DFT results

- C2H12N12O4 in C2/c, monoclinic, external pressure of 1 GPa: DD-r2SCANH calculated minimum direct band gap 4.922 eV
- Cd2GeSiN4 in I-42m, -1.5% biaxial strain in the (001) plane: PBEsol calculated minimum direct band gap 0.756 eV
- ordered CdGeP0.5As1.5 in C2, monoclinic, using the Hg2Ge2PAs3 cell parameters: M06 calculated minimum direct band gap 1.158 eV
- Sc2Ga2SnO8 in C2/m, monoclinic: HSE06 calculated minimum direct band gap 5.101 eV